Computed values

We ran transition-state theory on PBEsol with r2SCAN+rVV10's prefactor on one adsorbed Ta atom on an Cu(111) substrate (remark: the same calculation in r2SCAN+rVV10 missed its lab check on barriers; only a scale, as the barrier is under 3 kT) and found that its per-path rate constant for hopping in the lowest-barrier direction at 25 °C is 2.4e+11 s⁻¹, its per-path rate constant for hopping in the lowest-barrier direction at 100 °C is 3.6e+11 s⁻¹, its per-path rate constant for hopping in the lowest-barrier direction at 250 °C is 5.6e+11 s⁻¹ and its per-path rate constant for hopping in the lowest-barrier direction at 400 °C is 7.1e+11 s⁻¹.